HSE06@PBE predicts that Br2CaH12O6 (P321) has a calculated widest gap near the Fermi level of 5.471 eV and a calculated gap between filled and empty levels of 5.471 eV.